According to DFT (PBE), Cu2PbO2 (C2/c, no. 15) (-0.75% biaxial strain in the (001) plane) (remark: doubtful) has an orientationally averaged effective hole mass (harmonic average) of 1.524 m0. According to DFT-LDA, Pb3CdS4 (R-3m, no. 166) (+3% biaxial strain in the (0001) plane) (remark: doubtful: the gap is so narrow that the bands may be inverted) has an orientationally averaged effective hole mass (harmonic average) of 0.210 m0. According to DFT (PBE), Li2Ca2PAs (Pmm2) (remark: doubtful: the gap is so narrow that the bands may be inverted) has an orientationally averaged effective hole mass (harmonic average) of 0.684 m0. At the DFT (PBEsol) level, NaHZnSiO4 (P2_12_12_1, no. 19) (+2.25% biaxial strain in the (100) plane) (remark: doubtful) shows an orientationally averaged effective hole mass (harmonic average) of 2.687 m0. According to DFT (r2SCAN), Zn2As2O7 (C2/m) (+1% uniaxial strain along [010]) has an orientationally averaged effective hole mass (harmonic average) of 1.611 m0, an E(ε) − E(0) of 0.360 meV atom⁻¹ and a uniaxial stress (tension positive) of 1.019 GPa. At the DFT (PBEsol) level, BaSrTi2O6 (Pm, no. 6) (+1.2% biaxial strain in the (001) plane) (remark: doubtful) shows an orientationally averaged effective hole mass (harmonic average) of 1.237 m0. According to DFT (PBE), HfZr3O8 (P-4m2, no. 115) (-1.6% biaxial strain in the (001) plane) has an orientationally averaged effective hole mass (harmonic average) of 1.224 m0, an E(ε) − E(0) of 10.28 meV atom⁻¹ and an average of the two in-plane principal stresses (tension taken as positive) of -9.231 GPa. According to DFT (PBE), SnSi5 (Cmc2_1, no. 36) (remark: doubtful: the gap is so narrow that the bands may be inverted) has an orientationally averaged effective hole mass (harmonic average) of 0.287 m0.